Calculated properties

Within HSE, ordered HgI0.5Br1.5 (Pmm2, #25) is found to have a calculated minimum direct band gap of 1.96 eV, a calculated E_g^SOC of 1.75 eV and a calculated minimum direct band gap with spin-orbit coupling of 1.75 eV.
Cs2NaFe(CN)6 (P21/c, #14) was studied in HSE, where its calculated minimum direct band gap equals 3.11 eV.